DFT results

Formula; Space group; Functional; Formation energy [eV/atom]
RuNi2Al3; P-3m1; hybrid DFT (HSE06); -0.8